We ran r2SCAN+rVV10 on the reaction O-H* + O-ZnEt* → (O)2Zn* + C2H6 (later ligand exchange; following O-H* + ZnEt2 → O-ZnEt* + C2H6; the grafted Zn is bonded to one O and one OH of the surface) on hydroxylated wurtzite ZnO(0001) (5.6 bridging OH nm⁻²) (1.08 nm² slab cell) (remark: may be largely strain; the polar slab has an unscreened field) and found that its interatomic distance of the newly created Zn-O bond in the reaction product is 1.91 angstrom.